Calculated properties

Formula	Space group	Functional	Result
Gd₂SiO₅	C2/c	DFT-r2SCAN	one-dimensional r.m.s. amplitude of vibration of gadolinium atoms at 298 K 0.072 Å; one-dimensional r.m.s. amplitude of vibration of silicon atoms at 298 K 0.067 Å; one-dimensional r.m.s. amplitude of vibration of oxygen atoms at 298 K 0.092 Å
HfCaLi₂F₈	I4̄	DFT-r2SCAN	one-dimensional r.m.s. amplitude of vibration of lithium atoms at 298 K 0.115 Å; one-dimensional r.m.s. amplitude of vibration of calcium atoms at 298 K 0.086 Å; one-dimensional r.m.s. amplitude of vibration of hafnium atoms at 298 K 0.075 Å; one-dimensional r.m.s. amplitude of vibration of fluorine atoms at 298 K 0.107 Å
HfMgN₂	Pnma	DFT-r2SCAN	one-dimensional r.m.s. amplitude of vibration of magnesium atoms at 298 K 0.071 Å; one-dimensional r.m.s. amplitude of vibration of hafnium atoms at 298 K 0.056 Å; one-dimensional r.m.s. amplitude of vibration of nitrogen atoms at 298 K 0.068 Å
ordered Hf₀.₅Ti₀.₅SiO₄	I4̄m2	DFT-r2SCAN	one-dimensional r.m.s. amplitude of vibration of hafnium atoms at 298 K 0.050 Å; one-dimensional r.m.s. amplitude of vibration of titanium atoms at 298 K 0.058 Å; one-dimensional r.m.s. amplitude of vibration of silicon atoms at 298 K 0.053 Å; one-dimensional r.m.s. amplitude of vibration of oxygen atoms at 298 K 0.074 Å